* the reaction CCCC* → CCC* + C* on Si-terminated tetragonal MoSi2(112): harmonic transition-state theory on RPBE//rev-vdW-DF2 (remark: the surface itself rearranges) log10 of the backward rate constant in s⁻¹ (300 °C, per site at unit coverages) 0.8